## PdNi2Ge2 (Pm), (010) surface, 12.9 Å film
BLYP results
remark: doubtful: it includes the strain energy of another functional's geometry
surface energy per unit area: 0.8 J m⁻²

## V2Ni3 (Cmcm), (100) face, 19.0 Å film
HSE06 results
remark: doubtful: it includes the strain energy of another functional's geometry
surface energy per unit area: 2.1 J m⁻²

## Y3PdZn2 (P4/mmm), (110) face, 5.0 Å film
optB88-vdW results
remark: doubtful: it includes the strain energy of another functional's geometry
surface energy per unit area: 1.2 J m⁻²

## Ba2Pt6GeAs (R-3m), (10-10) face, 7.7 Å film
r²SCAN+SOC results
remark: doubtful: it includes the strain energy of another functional's geometry
surface energy per unit area: 1.0 J m⁻²